[DFT-r2SCAN] KRb₂As [P6₃/mmc], (112̄0) surface plane, slab thickness = 14.6 Å: ionization energy = 2.5 eV
[optB88-vdW] IrKS₂ [P3̄m1], (112̄0) surface plane, slab thickness = 7.3 Å: ionization energy = 3.7 eV
[DFT-HSE06] CrSc₂F₈ [C2/m], (1 1 0) surface plane, slab thickness = 5.1 Å: ionization energy = 7.4 eV
[MS0] Au₂TlKTe₂ [P3̄m1], (112̄0) surface plane, slab thickness = 11.6 Å: ionization energy = 4.5 eV
[r2SCAN+D3(BJ)-ATM+SOC] SnTeS4 [C2/m], sheet, 5 layers (remark: doubtful: the cell may not be fully relaxed): ionization energy = 5.9 eV
[HISS] CaPtH4 [Immm], (100) surface, 11.6 Å film: ionization energy = 6.1 eV
[HISS] VNbO₅ [P2₁/m], (0 1 0) surface plane, slab thickness = 5.5 Å: ionization energy = 9.0 eV
[DFT-PBEsol] CuYOSe [P4/nmm], (1 0 0) surface plane, slab thickness = 5.8 Å: ionization energy = 3.4 eV
[DFT (LDA)] CsO₃Cl [R3m], (112̄0) surface plane, slab thickness = 6.3 Å: ionization energy = 6.6 eV
[DFT-HSE06] SnPb₅Se₆ [Amm2], two-dimensional crystal, 1 ML (remark: doubtful): ionization energy = 4.6 eV
[DFT-HSE06] ZnO [R3m], (112̄0) surface plane, slab thickness = 4.8 Å: ionization energy = 6.8 eV; vs measured: ZnO (P63mc): ionisation energy 8 eV (approximate)
[DFT-HSE06] Al₂BaS₄ [P4/nbm], (1 0 0) surface plane, slab thickness = 3.8 Å: ionization energy = 6.5 eV
[HISS+SOC] BiIrS [Pca2₁], (1 0 0) surface plane, slab thickness = 12.3 Å: ionization energy = 5.0 eV
[DFT (LDA)] IrSbP [P2₁/c], (0 1 0) surface plane, slab thickness = 12.3 Å: ionization energy = 5.1 eV
[DFT (LDA)] Ge₃Si [Pmm2], (0 1 0) surface plane, H-passivated thin film, t = 13.0 Å: ionization energy = 3.8 eV
[DFT (LDA)] GaB2P2Sb [P3m1], (11-20) surface, 3.6 Å film: ionization energy = 5.5 eV
[HSEsol] CuBiSF2 [Cmcm], (100) surface, 7.7 Å film: ionization energy = 6.5 eV
[DFT-PBEsol] Cd₂OSe [Cmc2₁], (1 0 0) surface plane, slab thickness = 7.5 Å: ionization energy = 5.9 eV
[r2SCAN+D3(BJ)-ATM] AlVO₃ [P2₁/m], (0 0 1) surface plane, slab thickness = 14.0 Å (remark: not the ground state): ionization energy = 5.8 eV
[rev-vdW-DF2] YSiO [R3̄m], (112̄0) surface plane, slab thickness = 3.8 Å: ionization energy = 3.8 eV
[sX-LDA] MgHgI2 [R-3m], (11-20) surface, 12.3 Å film: ionization energy = 4.9 eV
[DFT-PBEsol] Ge₂SeTe, two-dimensional crystal (remark: doubtful): ionization energy = 4.1 eV
[HSE12s+SOC] GaBNP [P3m1], (112̄0) surface plane, slab thickness = 4.8 Å: ionization energy = 6.0 eV
[DFT-HSE06] PdBaO₃ [C2/m], (1 0 0) surface plane, slab thickness = 14.6 Å: ionization energy = 4.9 eV
[DFT-r2SCAN] SnCd₃K₂P₄ [Cm], (0 1 0) surface plane, slab thickness = 8.6 Å: ionization energy = 4.3 eV
[r2SCAN+D3(BJ)] Hf2TiS4Se2 [C2/m], sheet, 2 layers: ionization energy = 6.1 eV
[WC] AuAgK₂Te₂ [P6̄m2], (112̄0) surface plane, slab thickness = 9.4 Å: ionization energy = 4.3 eV
[DFT-r2SCAN] InAl4P3Sb2 [R3m], (11-20) surface, 8.2 Å film: ionization energy = 5.3 eV
[PBEsol+D3(BJ)] GaInS₂ [P6₃mc], two-dimensional crystal, 3-layer-thick film (remark: doubtful): ionization energy = 6.3 eV
[HSEsol] MgLiCsS₂ [I4̄m2], (1 0 0) surface plane, slab thickness = 6.2 Å: ionization energy = 5.0 eV
[DFT-HSE06] MoZrO₄ [I4₁/amd], (1 1 0) surface plane, slab thickness = 3.5 Å: ionization energy = 4.4 eV
[MS-PBEl] SnHf₂Se₅Te [Cm], two-dimensional crystal, 2-layer-thick film (remark: doubtful): ionization energy = 5.4 eV